{"formula": "CuAl2 intermetallic", "sg": "I4/mcm", "case": "F interstitial paired with a vacant Cu site", "xc": "RPBE", "remark": "not checked against measurements; only metastable, as the same atoms are lower as a pair", "formation energy relative to the most stable F site in the extreme Cu-rich limit, where a native defect has zero formation energy [eV]": 1.37, "formation energy relative to the most stable F site in the extreme Al-rich limit, where a native defect has zero formation energy [eV]": 0.62, "ΔE_f relative to the most stable F site (midpoint chemical potentials) [eV]": 1.00}
{"formula": "cobalt silicide CoSi2", "sg": "Fm-3m", "case": "F interstitial, with one Co atom displaced off-site", "xc": "r2SCAN meta-GGA", "remark": "not checked against measurements", "formation energy relative to the most stable F site in the extreme Co-rich limit, where a native defect has zero formation energy [eV]": 0.00, "formation energy relative to the most stable F site in the extreme Si-rich limit, where a native defect has zero formation energy [eV]": 0.73, "ΔE_f relative to the most stable F site (midpoint chemical potentials) [eV]": 0.26}